Ba3InAs3 [Cmce] was studied in r2SCAN+rVV10, where its conduction-band effective mass equals 0.59 m₀.